Calculated properties

[PET-MAD-S 1.6 (machine-learned potential)] HfPtSe₂Te₂ [C2/m] (remark: doubtful: it includes the strain energy of another functional's geometry): ΔHf = -0.78 eV per atom
[r2SCAN] NiCd₈ [I4/mmm]: mean density of states in a window of roughly ±0.2 eV centred on EF = 0.386 states/eV per atom
[WC] Mg₂ZnGeO₄ [C2/m]: harmonic average of the effective mass of holes over crystal directions = 1.564 m_e
[Stillinger-Weber (force field)] Hg5Se3Te2 [Imm2]: volume = 30.3 Å³ per atom
[v2-sregTM] MnMo₇ [P4/mmm], +1.6% (100) biaxial strain (remark: doubtful: the run may have ended in a false, metastable or unconverged electronic or spin state): maximum local spin moment = 2.419 μB
[WC] body-centered cubic molybdenum, uniaxial strain ε = -1.2% along [001]: mean density of states in a window of roughly ±0.2 eV centred on EF = 0.628 states/eV per atom, mean Fermi speed = 7.892 10⁵ m/s
[LDA] CrSbS₄, freestanding sheet (remark: not the ground state): workfunction = 6.08 eV
[PBEsol] Pt3Au7 [Amm2]: ΔHf = 0.04 eV per atom
[PET-OMat-S (machine-learned potential)] Y₃Ru₂Zn₄ [C2/m], +1% (001) biaxial strain: strain-induced change in total energy = 1.413 meV/atom, mean biaxial stress (tension positive) = 1.158 GPa
[PBEsol] Mg₃Zn₂S₂Te₃ [Imm2]: compression modulus = 49 GPa
[rev-vdW-DF2] Bi3Se4 [R-3m], at 0.5 GPa: mean density of states in a window of roughly ±0.2 eV centred on EF = 0.422 states/eV per atom
[PBEsol] Sc₄GaN₅ [I-4m2] (remark: without LO-TO splitting): highest phonon wavenumber at q = 0 (without LO–TO splitting) = 696 cm⁻¹